When an As dangling bond (backed by one Al, one Ga and one In) with S in place of the As near the interface of Al2O3 on As-terminated In0.5Ga0.5As(001) (0.8 Å into the In0.5Ga0.5As from interface 2, the lower As-terminated (001) face of In0.5Ga0.5As against Al2O3) is calculated with r²SCAN (remark: one site in one model; the defect moves or rebonds away from this site; not checked against measurements), the passivation reaction energy (negative if exothermic) exchanging atoms with orthorhombic S8 and grey As (Fermi level at mid-gap of In0.5Ga0.5As) is -1.11 eV.

We ran DFT-LDA on a cell of 16 MgO formula units in the NaCl structure with 2 Be substituting for Mg (one quasi-random cell, (111) film at +1% biaxial strain, space group P1, pseudocubic axes a ≤ b ≤ c) (remark: not checked against measurements; includes local shifts around the defects) and found that its mean Mg polar displacement along the a axis is 0.026 Å, its mean Mg polar displacement along the b axis is 0.026 Å, its polar displacement parallel to c averaged over magnesium sites is 0.012 Å and its ionic polarisation using formal charges is 19.6 μC/cm2.

When the screw-oriented perfect dislocation in SiC (carborundum) [F-43m, No. 216] (Burgers vector 1/2⟨110⟩, line along ⟨110⟩, core structure: glide set, reconstructed with a double period, dipole array with cores 15 Å apart) is calculated with r²SCAN (remark: not checked against measurements), the shortest Si–C bond in the dislocation core is 1.82 Å, the d_max(Si–C) at the core is 2.04 Å, the d(C-C) at the dislocation core is 1.68 Å and the d(Si-Si) at the dislocation core is 2.52 Å.

We ran transition-state theory on rev-vdW-DF2//r2SCAN+rVV10 on the reaction O-H* + Ru(EtCp)2 → O-Ru(EtCp)* + EtCpH (Ru(EtCp)2 = bis(ethylcyclopentadienyl)ruthenium) at a full inhibitor layer of (dimethylamino)trimethylsilane (bound by SiMe3(NMe2) + H* → SiC3H9* + C2H7N; 2.7 per nm²), less one molecule per cell, on OH-terminated a-WO₃ (4.1 OH/nm²) as a model for tungsten native oxide (1.46 nm² cell, gas at 10 Pa) (remark: not checked against measurements; no saddle was found; one patch of a glass that a learned potential made; the products lie above the transition state; with estimated vibrations) and found that its log10 γ (γ = reaction probability per collision) at 250 °C is -26.0.

We ran DD-PBE0 on HSE06 geometries on a native N interstitial complexed with Al at the Ga position in GaN (gallium mononitride) (charge 0, spin 1/2, about C1 symmetry, nucleus: Ga with 4 N at 1.86 to 1.93 Å, 1.86 Å from the atom with the most spin) and found that its ⁶⁹Ga quadrupolar coupling constant CQ is 12.6 MHz and its net unpaired spin inside the atomic Voronoi polyhedron is 0.000 electrons.

We ran rev-vdW-DF2 on the reaction IrF6(g) + 2 NH3(g) → Ir(s) + N2(g) + 6 HF(g) (remark: this method missed its lab check, putting depositions too far uphill) and found that its electronic contribution to the reaction energy is -4.30 eV, its Gibbs free energy change at 200 °C for gaseous reactants and products each at 1 bar is -7.21 eV, its Gibbs free energy change at 300 °C for gaseous reactants and products each at 1 bar is -7.77 eV and its Gibbs free energy change at 400 °C for gaseous reactants and products each at 1 bar is -8.32 eV.

When the reaction Cl* + H* → HCl(g) (recombinative desorption) at the two atoms of one dimer (Si-Cl and Ge-H) on otherwise clean Si0.75Ge0.25(001)-2×1, strained to the lattice of Si (−1.0%) (2.36 nm² cell) is calculated with rev-vdW-DF2//r2SCAN+rVV10 (remark: r2SCAN+rVV10 missed its lab check on barriers; no saddle was found; one random arrangement of the alloy), the reaction barrier is 2.11 eV and the maximum uphill energy along the full pathway through desorption, from any state to any later one is 2.11 eV.

We ran LAK ΔSCF on r2SCAN geometries on a Zn atom (neighbours O at 1.82, 1.84 and 2.23 Å; nearest metal Zn at 3.05 Å; 2.23 Å from the defect) at an O vacancy (charge +2; the missing O was bonded to 1 Ga and 3 Zn; nearest metals Ga at 2.1 Å, Zn at 2.2 Å, Zn at 2.4 Å, Zn at 3.1 Å and Zn at 3.1 Å) in amorphous Ga-Zn oxide (Ga:Zn = 1:2) (remark: not checked against measurements; a learned potential made the glass; without the cell's charged background, about 0.2 eV higher per unit of positive charge) and found that its zinc 2p core-level binding energy minus its mean value in the film without defects is 1.09 eV.

When wurtzite Zn0.67Mg0.33O with uncompensated vacancies on 4.17% of the O sites (stress-free, one quasi-random Zn32Mg16O46 cell, single domain) is calculated with GGA-PBEsol (remark: not checked against measurements), the stiffness coefficient C11 is 189 GPa, the stiffness coefficient C12 is 106 GPa, the stiffness coefficient C13 is 92 GPa, the stiffness coefficient C33 is 170 GPa and the stiffness coefficient C44 is 42 GPa.

When Mo Σ5 (001) twist GB (bcc) with Sn (one solute atom per 0.99 nm²) is calculated with GGA-PBEsol (remark: the same calculation in r2SCAN missed its lab check), the ΔE_seg for the most stable segregation site, bulk Mo substitutional reference (negative = attractive) is -0.69 eV.

We ran PBE0-D3(BJ)//ωB97X-D3(BJ) on gaseous TeHPh (name: hydrido(phenyl)tellurium) (remark: not checked against measurements; the ion is at best metastable) and found that its electron affinity (adiabatic) is -0.02 eV and its E(neutral) − E(anion) at the anion's equilibrium geometry is 0.69 eV.

When the reaction MoBr* → Mo* + Br* on Si-terminated tetragonal MoSi2(112) precovered with 7.3 Si per nm² (1.24 nm² cell) is calculated with harmonic transition-state theory on rev-vdW-DF2 (remark: this method missed its lab check on clean surfaces' barriers; the surface itself rearranges; the layer rearranges into a lower form than its reference; the search may have missed a lower arrangement of the layer; only an estimate, as no saddle converged), the 300 °C reverse rate constant per site at unit coverages, log10(k/s⁻¹) is 10.3.

We ran r2SCAN + Boltzmann transport with a constant mean free path on Ru3Sn7 [Im-3m] (r2SCAN structure) (remark: not checked against measurements) and found that its Δρ⊥/ρ0 (orbital, averaged over three axes, Bλ = 100 T·nm) is 5.1 %, its Δρ⊥/ρ0 (orbital, averaged over three axes, Bλ = 1000 T·nm) is 120 %, its three-axis-averaged longitudinal orbital magnetoresistance at Bλ = 100 T·nm is 3.2 % and its three-axis-averaged longitudinal orbital magnetoresistance at Bλ = 1000 T·nm is 39 %.

We ran harmonic transition-state theory on optB88-vdW//rev-vdW-DF2 on CH₃CH(CH₂)NCHCNC* dissociation to CH₃C(CH₂)NCHCNC* + H* on Ni-terminated δ-Ni₂Si(100) (cell axes ordered b < a < c) (remark: the same calculation in rev-vdW-DF2 missed its lab check on barriers) and found that its log10(k1/s⁻¹), forward step, T = 200 °C is 4.4, its log10(k1/s⁻¹), forward step, T = 300 °C is 5.9, its log10(k1/s⁻¹), forward step, T = 400 °C is 6.9 and its 300 °C reverse rate constant per site at unit coverages, log10(k/s⁻¹) is 4.7.

We ran LAK on r2SCAN geometries on an O atom (neighbours Ga at 1.84 Å (which has 4 O), Ga at 1.91 Å (3 O), In at 2.16 Å (6 O); 3.09 Å from the defect) at an O vacancy (charge 0; the missing O was bonded to 2 In, 1 Ga and 1 Zn; nearest metals Ga at 1.7 Å, Zn at 1.7 Å, In at 2.5 Å, In at 3.0 Å and Ga at 3.5 Å) in amorphous In-Ga-Zn-O (In:Ga:Zn = 5:1:3) (remark: such values missed their lab check; a learned potential made the glass) and found that its ¹⁷O C_Q is 4.71 MHz and its EFG asymmetry parameter η is 0.45.

We ran ωB97X-D3(BJ) on gaseous PdCl⁺ (triplet, cation of: palladium monochloride) and found that its energy of zero-point vibrations is 0.021 eV and its vibrational frequency (harmonic) is 345 1/cm.